cubic LaAcF₆ (Pm-3, cubic) by DFT-r2SCAN (remark: without LO-TO splitting) → highest-frequency Γ mode without LO–TO splitting 512 cm-1
tetragonal HfTaNb₄ (P4/mmm, tetragonal) by linear response in PBEsol → electron-phonon mass enhancement parameter λ 1.64
Ni2H (R-3m) by DFT-r2SCAN → mean atomic volume 8.1 Å³/atom
cubic VCo (Pm-3m, cubic) by DFT-r2SCAN → ΔHf -0.15 eV atom⁻¹